Computed values

At the DFT-LDA level, trigonal S3Zr2 (space group P-31c) shows a density of states within about 0.4 eV of the Fermi level of 0.467 states/eV per atom.

At the r2SCAN+SOC level, Ca4Pd2Au (space group R-3m) shows a density of states within about 0.4 eV of the Fermi level of 0.485 states/eV per atom.

According to r2SCAN-L, an As_Si center in rhombohedral Rh3SiZr2 (space group R-3m) (1 in 4) has a density of states within about 0.4 eV of the Fermi level of 0.741 states/eV per atom.

At the DFT (r2SCAN) level, a V_C (q = 0) center (site 1 of 4) in orthorhombic C3Ta2Ti (space group Pmmm) (48-atom cell) shows a density of states within about 0.4 eV of the Fermi level of 0.292 states/eV per atom.